Computed values

InP; DFT (PBE); bulk elastic modulus 60 GPa [experiment: bulk modulus 71.1 GPa (zincblende, single crystal, 300 K, from measured elastic constants, ultrasonic wave velocities)]
TiNiSb (F4̄3m); DFT (PBEsol); bulk elastic modulus 140 GPa
zinc-blende CdSe, at 2 GPa; DFT (PBEsol); bulk elastic modulus 61 GPa [experiment: CdSe (P63mc) at ambient pressure: bulk modulus 55 GPa]
half-Heusler ZrCoBi; PET-OMAD-S (machine-learned potential); bulk elastic modulus 123 GPa